Simulation summary

Within PET-OMat-S (machine-learned potential), PdTe in Fm-3m ((001) biaxial strain, ε<sub>∥</sub> = +1.5%, ε<sub>⊥</sub> = 0) is found to have an energy relative to the unstrained cell of 6.483 meV/atom and a mean in-plane stress, positive in tension of 2.851 GPa.
Within PET-OMAD-S (machine-learned potential), Cu<sub>6</sub>Hf<sub>2</sub>TaAs<sub>6</sub> in P-31m (-1.5% biaxial strain parallel to (11-20)) is found to have an energy relative to the unstrained cell of 3.552 meV/atom and a mean in-plane stress, positive in tension of -2.401 GPa.
SrWO<sub>4</sub> in P2/c (uniaxially strained by +1.5% along [001]) was studied in MACE-MPA-0+D3(BJ) (machine-learned potential), where its energy relative to the unstrained cell equals 1.219 meV/atom and its uniaxial stress, positive in tension equals 1.843 GPa.
NpSi2 in C2/c (+2.4% uniaxial strain along [010]) was studied in MACE-MPA-0 (machine-learned potential), where its energy relative to the unstrained cell equals 5.624 meV/atom and its uniaxial stress, positive in tension equals 3.988 GPa.
Sc4N2Te3 in Pnma (+1.5% uniaxial strain along [100]) was studied in r²SCAN, where its energy relative to the unstrained cell equals 1.372 meV/atom and its uniaxial stress, positive in tension equals 1.273 GPa.
Within CHGNet 0.3.0 (machine-learned potential), U3O8 in P-31m (+1.8% shear strain between [1-100] and [11-20]) is found to have an energy relative to the unstrained cell of 0.792 meV/atom and a shear stress of 1.016 GPa.
LaAlF<sub>6</sub> in Fm-3m (uniaxially strained by +1% along [110]) was studied in CHGNet 0.3.0 (machine-learned potential), where its energy relative to the unstrained cell equals 0.072 meV/atom and its uniaxial stress, positive in tension equals 0.152 GPa.
Within PET-OMat-S (machine-learned potential), FeB-type MnB in Pnma (+1.5% [010] uniaxial strain, lateral dimensions fixed) is found to have an energy relative to the unstrained cell of 3.719 meV/atom and a uniaxial stress, positive in tension of 9.201 GPa.
CuAg<sub>7</sub> in Fm-3m (+1% biaxial strain parallel to (100)) was studied in MACE-MPA-0 (machine-learned potential), where its energy relative to the unstrained cell equals 1.494 meV/atom and its mean in-plane stress, positive in tension equals 1.371 GPa.
Within r²SCAN, Mg3TiRh4 in P4/mmm (+3.6% uniaxial strain along [001]) (remark: doubtful) is found to have an energy relative to the unstrained cell of 7.661 meV/atom.
RhNiAgIn<sub>3</sub> in Amm2 ((001) biaxial strain, ε<sub>∥</sub> = +2%, ε<sub>⊥</sub> = 0) was studied in SevenNet-0 (machine-learned potential), where its energy relative to the unstrained cell equals 8.932 meV/atom and its mean in-plane stress, positive in tension equals 3.788 GPa.
Within PET-MAD-S 1.6 (machine-learned potential), Ba<sub>2</sub>CuAgSb<sub>2</sub> in P-6m2 (uniaxially strained by -1% along [11-20]) is found to have an energy relative to the unstrained cell of 0.742 meV/atom and a uniaxial stress, positive in tension of -0.805 GPa.
Within LDA, Sc3InN4 in Pm-3m (+2% biaxial strain in the (001) plane, other dimensions held) is found to have an energy relative to the unstrained cell of 13.74 meV/atom and a mean in-plane stress, positive in tension of 9.208 GPa.
LiAs<sub>3</sub>O<sub>8</sub> in C2/m (+3% biaxial strain parallel to (001)) was studied in r²SCAN (remark: doubtful: two programs disagree under PBEsol), where its energy relative to the unstrained cell equals 15.11 meV/atom.
Within PET-OMat-S (machine-learned potential), CsBiSSe in R3m (+0.8% biaxial strain parallel to (0001)) is found to have an energy relative to the unstrained cell of 0.759 meV/atom and a mean in-plane stress, positive in tension of 0.450 GPa.
RbScGaF7 in Amm2 (+2.4% uniaxial strain along [001], other dimensions held) was studied in MACE-MPA-0 (machine-learned potential), where its energy relative to the unstrained cell equals 2.283 meV/atom and its uniaxial stress, positive in tension equals 2.044 GPa.
Within SOGGA11, Cd<sub>6</sub>S<sub>2</sub>SeTe<sub>3</sub> in P3m1 ((10-10) biaxial strain, ε<sub>∥</sub> = -2.4%, ε<sub>⊥</sub> = 0) is found to have an energy relative to the unstrained cell of 12.48 meV/atom and a mean in-plane stress, positive in tension of -2.102 GPa.
Within vdW-DF2, RbCdInI4Br2 in C2 (+1.5% biaxial strain in the (001) plane) (remark: doubtful: it relaxed to a cell whose proportions differ from the given one's by over 8%) is found to have an energy relative to the unstrained cell of 1.482 meV/atom and a mean in-plane stress, positive in tension of 0.375 GPa.
ordered Mg<sub>0.5</sub>Zn<sub>0.5</sub>S in P-4m2 (+0.75% biaxial strain parallel to (001)) was studied in SCAN, where its energy relative to the unstrained cell equals 0.602 meV/atom and its mean in-plane stress, positive in tension equals 0.666 GPa.
CuGaSnSe4 in I-4 (+2% biaxial strain in the (001) plane, other dimensions held) was studied in PET-OMat-S (machine-learned potential), where its energy relative to the unstrained cell equals 4.064 meV/atom and its mean in-plane stress, positive in tension equals 1.202 GPa.
Within HSE06, LaLi<sub>3</sub>Al<sub>2</sub> in P6/mmm (uniaxially strained by +0.5% along [11-20]) is found to have an energy relative to the unstrained cell of -0.766 meV/atom and a uniaxial stress, positive in tension of -1.645 GPa.
GeAsSe in Pnna (+3% uniaxial strain along [100]) was studied in PET-MAD-S 1.6+D3(BJ) (machine-learned potential), where its energy relative to the unstrained cell equals 3.566 meV/atom and its uniaxial stress, positive in tension equals 1.535 GPa.
Ba<sub>3</sub>GeO in Pnma (strained +2.4% in shear between [001] and [100]) was studied in PBEsol, where its energy relative to the unstrained cell equals 1.180 meV/atom and its shear stress equals 0.529 GPa.
Within PET-OMat-S (machine-learned potential), Nb<sub>3</sub>CoNi<sub>2</sub>Si<sub>3</sub> in P3m1 (-1% biaxial strain parallel to (0001)) is found to have an energy relative to the unstrained cell of 1.594 meV/atom and a mean in-plane stress, positive in tension of -1.747 GPa.
TiMoTaC<sub>3</sub> in P3m1 (uniaxially strained by -1% along [0001]) was studied in MACE-MPA-0 (machine-learned potential), where its energy relative to the unstrained cell equals 1.417 meV/atom and its uniaxial stress, positive in tension equals -4.282 GPa.
Within r²SCAN, ordered Hf<sub>1.5</sub>Ti<sub>0.5</sub>N in Amm2 (+1% biaxial strain parallel to (001)) (remark: doubtful) is found to have an energy relative to the unstrained cell of 4.010 meV/atom.
Within MACE-MPA-0 (machine-learned potential), MgHg4S5 in P3m1 (-3% uniaxial strain along [1-100]) is found to have an energy relative to the unstrained cell of 2.987 meV/atom and a uniaxial stress, positive in tension of -1.169 GPa.
Within PBEsol, Sn<sub>4</sub>Ge<sub>2</sub>Se<sub>3</sub>Te<sub>3</sub> in P2/m (-1% biaxial strain parallel to (001)) is found to have an energy relative to the unstrained cell of 1.394 meV/atom and a mean in-plane stress, positive in tension of -0.798 GPa.
Within Stillinger-Weber (force field), ZnS in P3m1 (+1% biaxial strain parallel to (10-10)) is found to have an energy relative to the unstrained cell of 1.136 meV/atom and a mean in-plane stress, positive in tension of 0.931 GPa.
ZrWCoSi2 in I-4m2 (+1.5% biaxial strain in the (001) plane) was studied in MACE-MPA-0 (machine-learned potential), where its energy relative to the unstrained cell equals 3.925 meV/atom and its mean in-plane stress, positive in tension equals 2.668 GPa.
Within PET-OMat-S (machine-learned potential), Ir<sub>2</sub>CoPdSi<sub>2</sub> in P3m1 ((0001) biaxial strain, ε<sub>∥</sub> = -3%, ε<sub>⊥</sub> = 0) is found to have an energy relative to the unstrained cell of 46.19 meV/atom and a mean in-plane stress, positive in tension of -19.94 GPa.
Within SevenNet-l3i5+D3(BJ) (machine-learned potential), Zn<sub>2</sub>In<sub>2</sub>S<sub>5</sub> in R3m (-0.75% biaxial strain parallel to (11-20)) is found to have an energy relative to the unstrained cell of 0.676 meV/atom and a mean in-plane stress, positive in tension of -0.657 GPa.